Calculated properties

According to LDA, Sr2LaRuO6 in R-3 has a magnetic moment of 0.30 μB per atom. According to HSE03, MgBiSbO6 in P42nm (remark: doubtful: it includes the strain energy of another functional's geometry) has an energy of mixing from MgBi2O6 and MgSb2O6 in the P42/mnm structure of 3.227 meV/atom. According to mBJ, N substituting for O (next to 3 Mg and 1 Zn) in Mg2Zn3O5 in Imm2 (20% N) (remark: doubtful) has a computed widest gap near the Fermi level of 1.354 eV. Experiment gives Zn0.6Mg0.4O (alloy, wurtzite, P63mc) an optical gap of 4.35 eV (film, 298 K, approximate, excitonic absorption edge, barrier layers, optical transmittance). According to GGA-PBE, Ga at the C position in LiC in Immm (1 in 16) has a lattice constant a of 3.688 Å, a lattice constant b of 4.931 Å, a lattice constant c of 5.410 Å and a change in volume per atom of 4.707 %. At the GGA-PBE level, Lu2TaNbO8 in P2 shows a mean distance from Ta to its 6 nearest neighbours of 2.022 Å and a mean distance from Nb to its 6 nearest neighbours of 2.023 Å. At the GGA-PBEsol level, CaMgSi(001) in Pnma (4.1 Å film) shows a mean distance to the nearest neighbour of 2.711 Å, a distance between the film's outermost nuclei of 2.790 Å and a shortest distance between two atoms of 2.630 Å. At the MACE-MPA-0 (machine-learned potential) level, Ti2Cu(001) in I4/mmm (15.9 Å film) shows a surface energy of 2.22 J/m². At the r²SCAN+rVV10 level, the (111) surface of C in Fd-3m (16.5 Å film, hydrogen-capped) shows an electron affinity of 0.56 eV. According to GGA-PBEsol, L11 CoPt(10-10) (5.4 Å film) has a work function of 5.13 eV. According to r²SCAN, Hf5CP4 in I4/m has a formation energy of -1.28 eV per atom. According to r²SCAN, the (0001) surface of W4Mo in R-3m (9.1 Å film) has a work function of 4.18 eV. According to LDA, the (11-20) surface of wurtzite ZnTe in P63mc (8.7 Å film) has an ionization energy of 5.61 eV. When ZnTe (cubic) is measured, the ionisation energy is 5.76 eV (298 K, photoelectric threshold). According to GGA-PBE, Si at the In position in Cs2AgInCl6 double perovskite in Fm-3m (1 in 4) has a lattice constant a of 10.64 Å, a mean distance from the doped site to its 6 nearest neighbours of 2.250 Å and a change in volume per atom of -0.494 %. At the SCAN level, a neutral O-site vacancy (site 1 of 4) in HfSn3O8 in Pmmm (24-atom cell, from the pure elements) (remark: doubtful: it includes the strain energy of another functional's geometry) shows a formation energy of 4.71 eV. At the r²SCAN level, N at the O position in rutile WO2 (12.5% N) shows a lattice constant a of 4.931 Å, a lattice constant c of 2.772 Å, a mean distance from the doped site to its 3 nearest neighbours of 1.937 Å and a change in volume per atom of 1.218 %. At the SevenNet-0 (machine-learned potential) level, Nb4AlTe8 in F-43m shows a volume of 27.5 Å³ per atom. At the rev-vdW-DF2 level, a neutral Mo-on-Se antisite (next to 3 Mo) in WMoSe2Te2 in P3m1 (24-atom cell) shows a mean outward shift of the defect site's first shell of neighbours of -0.114 Å and a largest shift of a host atom of 0.117 Å. According to PBEsol+D3(BJ), ordered Mg0.5Zn0.5O in P3m1 has a volume of 11.7 Å³ per atom. At the HSE level, the (11-20) surface of SnSi3C4 in P3m1 (8.0 Å film) shows a computed band gap of 1.28 eV. According to PBE+D3, a neutral As-site vacancy in CuAu-I In0.5Al0.5As (under +2% of biaxial strain in the (001) plane, 32-atom cell, from the pure elements) (remark: doubtful: it includes the strain energy of another functional's geometry) has a formation energy of 3.32 eV. According to SevenNet-l3i5 (machine-learned potential), the (100) surface of HfO2 in P42/nmc (10.7 Å film) has a surface energy of 0.95 J/m². At the GGA-PBE level, Al2NP(11-20) in P3m1 (6.9 Å film) shows an electron affinity of 3.74 eV. At the SevenNet-l3i5 (machine-learned potential) level, Na2LiRh3O6 in C2/m shows a bulk modulus of 131 GPa. At the GFN1-xTB (tight binding) level, ordered Ge0.375Sn0.25Si0.375 in Cm shows an energy of mixing from Ge3Si5 and Ge3Sn5 in the Cm structure of -14.60 meV/atom. According to GGA-PBE, Sn at the Pb position in PdPb2 in I4/mcm (1 in 16) has a lattice constant a of 6.999 Å, a lattice constant c of 5.936 Å, a mean distance from the doped site to its 15 nearest neighbours of 3.436 Å and a change in volume per atom of -0.614 %. According to LDA, the (010) surface of HfZrO4 in P21/m (7.1 Å film) has an ionization energy of 6.04 eV. At the GGA-PBE level, a neutral Co-site vacancy in CoPd in R-3m (32-atom cell) shows a density of states within about 0.4 eV of the Fermi level of 1.264 states/eV per atom, a spin polarisation near the Fermi level of -71.37 %, a net spin moment of the cell of 32.39 μB and a largest spin moment on one atom of 1.943 μB. According to PET-OMat-S (machine-learned potential), the (010) surface of Hf4ZrC2N3 in Imm2 (4.6 Å film) has a surface energy of 1.41 J/m². According to GGA-PBE, ZrTi2N3 in I4/mmm has a volume of 10.6 Å³ per atom. At the revPBE level, Mn at the Hf position in C15 HfZn2 in Fd-3m (1 in 8) (remark: doubtful) shows a density of states within about 0.4 eV of the Fermi level of 0.761 states/eV per atom. At the GGA-PBEsol level, CuPt-ordered InGaAs2 in R3m shows a volume of 25.5 Å³ per atom. At the PBEsol0 level, Ge at the Si position (next to 4 N) in N-melilite (Y2Si3N4O3) (1 in 12) shows a computed widest gap near the Fermi level of 4.688 eV and a computed gap between filled and empty levels of 4.688 eV.